First-principles data

## free-standing SnO2 in the rutile structure (P42/mnm, (110) slab, thickness = 6 cation layers), 2×1 cell, bare, doped with 2 In for Sn and 1 O vacancy per 43 Å² cell, dopants in the outermost cation layer
LDA on r²SCAN+rVV10 geometries results
remark: the same calculation in r2SCAN+rVV10 missed its lab check
In segregation energy from the middle of the slab, negative values favourable: -1.072 eV per In